DFT results

r²SCAN+rVV10 predicts that C22H26CuF6N6O2Si (P-1) has a V_zz(Cu) of -9.72 ×10²¹ V/m², a copper electric field gradient (EFG) asymmetry parameter of 0.21, a Cu NQCC (absolute value) of 51.7 MHz, a highest nuclear quadrupole resonance frequency of copper of 26.0 MHz, a V_zz(Si) of -1.11 ×10²¹ V/m² and a silicon electric field gradient (EFG) asymmetry parameter of 0.26. r²SCAN+rVV10 gives C10H6Cd2O10 (C2/c) a V_zz(Cd) of 6.24 ×10²¹ V/m² and a cadmium electric field gradient (EFG) asymmetry parameter of 0.72. HSE06 predicts that CuFeBr4 (C2221) has a size of the largest magnetic moment inside any iron atomic sphere of 3.90 μB and a size of the largest magnetic moment inside any bromine atomic sphere of 0.13 μB. r2SCAN gives Nb2Ba4O9 (P-3m1) a ∂E_g/∂p of 21.7 meV/GPa, a calculated volume deformation potential of the band gap a_V of -1.82 eV, a calculated change in the smallest direct energy gap per unit volumetric strain of -0.54 eV and a bulk modulus under hydrostatic loading of 84.1 GPa. HSE06 predicts that C22H20N2O8 (P-1) has a calculated VBM–CBM gap of 4.12 eV. r²SCAN+rVV10 gives Y4SbAs2Se (P2/m) an imaginary part of the interband dielectric function at 3 eV of 9.3 and an imaginary part of the interband dielectric function at 5 eV of 9.0. r2SCAN predicts that Ru5Ta3B2 (P4/mbm) has a colour parameter L* of 79, an a* (CIELAB colour) of 0.00, a CIE b* of -1 and a C*_ab of 1. r2SCAN predicts that Zn4Sr (Cmcm) has an elastic tensor component C44 of 33.4 GPa, an elastic tensor component C55 of 41.4 GPa and an elastic tensor component C66 of 27.6 GPa. HSE06 predicts that CrAlF5 (Immm) has a calculated VBM–CBM gap of 3.44 eV. r2SCAN predicts that Au4RhMg2 (I4/mmm) has a volume-normalized absorption cross section of a small nanosphere in water (400–700 nm) of 16 μm²/μm³ and a volume-normalized absorption cross section of a small nanosphere in water (700–1350 nm) of 4.6 μm²/μm³. r2SCAN gives recoil-free γ-ray resonance absorption by iridium-193 in Ir2Ru (Immm) an Ir isomer shift δ (vs. Ir metal) of 0.49 mm/s. r²SCAN+rVV10 predicts that TlBaRb2As2 (Pmc2_1) has a ⟨V_Bader⟩(Rb) of 29.9 Å3, a ⟨V_Bader⟩(Ba) of 29.4 Å3, a ⟨V_Bader⟩(Tl) of 31.9 Å3 and a ⟨V_Bader⟩(As) of 41.6 Å3.